| crystal | case | method | remark | areal density of contacts between scandium in the film and niobium in the electrode [per nm²] | shortest Sc(film)–Nb(electrode) distance [Å] | mean separation of film Sc and electrode Nb atoms in contact across the interface [Å] |
|---|---|---|---|---|---|---|
| a shorted capacitor of wurtzite Al0.67Sc0.33N (0001) between Nb(111) electrodes | 8 cation planes thick, ordered alloy with zigzag chains of the rarer cation, bcc Nb strained to fit the film, abrupt single-domain model, at the interface that the polarization points toward | r2SCAN+rVV10 | not checked against measurements; the electrode is strained by up to 5.3% | 15.7 | 2.80 | 3.45 |